Simulation summary

r2SCAN+rVV10 predicts that atomic H adsorbed on θ-TaN(0001), with a full layer of NH in the places of the next N (coverage 1.12 per nm²) (remark: an idealized termination) has a shortest bond from adsorbate H to surface Ta of 1.76 Å.